First-principles data

crystal; case; theory; isotropic ¹³C hyperfine coupling constant [MHz]; axial component b of the carbon-13 hyperfine tensor (A∥ = a + 2b) [MHz]; net unpaired spin inside the atomic Voronoi polyhedron [electrons]
4H-SiC; F_C-V_Si, 4H polytype, charge +1, spin 1, on the hexagonal site of Si and the quasi-cubic site of C, about Cs symmetry, nucleus: C with 4 Si at 1.88 to 1.90 Å, 2.98 Å from the atom with the most spin, mean of 4 alike; PBEsol on HSE06 geometries; 6.09; 1.74; 0.033